DFT results

wurtzite gallium arsenide [P6_3mc]
functional: PET-OMAD-S (machine-learned potential)
ΔHf: -0.3 eV/atom
experiment: GaAs (zincblende, F-43m): formation enthalpy -0.383 eV/atom

rubidium chloride [R3m]
functional: PET-OMAD-S (machine-learned potential)
shear modulus (VRH average): 7.07 GPa
Young's modulus (Voigt–Reuss–Hill average): 18.43 GPa
total energy with respect to the NaCl-type structure: 25.07 meV per atom
Hill-averaged Poisson ratio: 0.303
longitudinal acoustic velocity (polycrystalline average): 2.951 km s⁻¹
transverse elastic wave velocity in the polycrystal: 1.569 km s⁻¹
experiment: RbCl (B1, Fm-3m): transverse speed of sound 1.62 km/s (polycrystal); RbCl (Fm-3m): Young's modulus 19 GPa (polycrystal, 298 K); RbCl (cubic, Fm-3m): Poisson's ratio 0.29 (293 K, polycrystal average from single-crystal data); RbCl (rock salt, Fm-3m): shear modulus 7.63 GPa (295 K, Hill average from single-crystal stiffnesses, ultrasonic pulse), longitudinal speed of sound 3.094 km/s (300 K, Hill average from single-crystal stiffnesses, ultrasonic pulse)

intermetallic SrScGa [P4/nmm], keeping the SrScSn lattice
functional: PBEsol
mean density of states in a window of roughly ±0.2 eV centred on EF: 0.756 states/eV per atom
ħω_p (directional average): 1.788 eV
ωp (basal plane): 1.837 eV
Drude plasma frequency for light polarized along c: 1.687 eV
direction-averaged resistivity scaling figure of merit (ρ0λ): 42.60 10⁻¹⁶ Ω m²
product of resistivity and electron mean free path in the ab plane: 37.03 10⁻¹⁶ Ω m²

SbPO5 [P4/nmm]
functional: AK13
average electron effective mass: 0.36 mₑ

Mg3GeC2N6 [C2/m]
functional: WC
remark: doubtful: it includes the strain energy of another functional's geometry
ΔHf: -0.4 eV/atom

CsNaZn2P2 (cesium sodium zinc phosphide) [P4mm]
functional: PBEsol
calculated VBM–CBM gap: 0.6 eV

Au3CoNi2O6 (gold cobalt nickel oxide) [C2/m]
functional: SevenNet-l3i5 (machine-learned potential)
remark: not the ground state; doubtful: the cell and its end members may not have kept one structure
AuCoO2–AuNiO2 mixing energy (R-3m endmembers as reference): -18.41 meV per atom

intermetallic MoRu2Cu [I4/mmm]
functional: MACE-MPA-0 (machine-learned potential)
min. optical phonon freq. at Γ (imag. as negative): 131.7 cm-1

Mo3TiC4 (molybdenum titanium carbide) [Cmmm]
functional: LDA (VWN)
calculated VBM–CBM gap: 0.0 eV

Na2AgScCl6 (sodium silver scandium chloride) [R-3]
functional: BEEF-vdW
θD from the mean sound velocity: 201.7 K

TaW2N3 (tantalum tungsten nitride) [R32]
functional: r2SCAN
mean density of states in a window of roughly ±0.4 eV centred on EF: 0.448 states/eV per atom
shear modulus (VRH average): 197.3 GPa
Young's modulus (Voigt–Reuss–Hill average): 505.5 GPa
highest Γ-point phonon frequency of the simulation cell: 557.1 cm-1
WN–TaN mixing energy (P-6m2 endmembers as reference): -4.830 meV per atom
Hill-averaged Poisson ratio: 0.281

CrMnCoSi (chromium manganese cobalt silicide) [F-43m]
functional: PBEsol
remark: doubtful
min. optical phonon freq. at Γ (imag. as negative): 254.0 cm-1

Si7Ge9 [P3m1], under uniaxial strain of +1.6% in the [0001] direction
functional: r2SCAN+SOC
ΔE vs. the undeformed cell: 3.262 meV per atom
tension-positive uniaxial stress: 3.008 GPa

BeCd2Zn2Te5 (beryllium cadmium zinc telluride) [Imm2]
functional: r2SCAN
min. optical phonon freq. at Γ (imag. as negative): 32.01 cm-1
average ε∞: 7.572
directionally averaged long-wavelength refractive index: 2.752

barium trisulfide [P-42_1m], biaxial ε∥ = +0.5%, (001) plane
functional: LDA
ΔE vs. the undeformed cell: 0.155 meV per atom
average in-plane normal stress (+ tensile, − compressive): 0.454 GPa

LiZnSBr [P3m1]
functional: LDA
shear modulus (VRH average): 16.55 GPa
Young's modulus (Voigt–Reuss–Hill average): 44.59 GPa
elastic constant C11: 85.93 GPa
elastic constant C12: 42.63 GPa
elastic constant C13: 29.62 GPa

PtAu5 [C2/m]
functional: PBEsol
min. optical phonon freq. at Γ (imag. as negative): 62.37 cm-1

t-hafnia, at a pressure of 5 GPa
functional: M06-SX
calculated Eg^dir: 6.910 eV
experiment: HfO2 (phase not stated) at ambient pressure: smallest direct gap 5.9 eV

GaAl3Sb4 [Cm]
functional: r2SCAN
calculated VBM–CBM gap: 0.7 eV

W3VC4 (tungsten vanadium carbide) [P-6m2]
functional: PBEsol
resistivity ρ at 300 K: 31 μΩ-cm

MoRu3Si4 (molybdenum ruthenium silicide) [R3]
functional: LDA
volume: 13 Å^3/atom

BaMgNa2V2O8 [P-3]
functional: HSE06
ΔHf: -2.6 eV/atom

titanium monoselenide [P-6m2], keeping the TiS lattice
functional: HSE06
remark: without LO-TO splitting
highest phonon wavenumber at q = 0 (without LO–TO splitting): 369 cm-1

Mg2Cd2Se3S [P1]
functional: PBEsol
transverse elastic wave velocity in the polycrystal: 1.840 km s⁻¹
θD from the mean sound velocity: 209.5 K